First-principles data

crystal, space group, functional, remark, E_form [eV/atom]
B2 Ir1 Mn1 P2, P1, DFT-r2SCAN, doubtful: it includes the strain energy of another functional's geometry, -0.04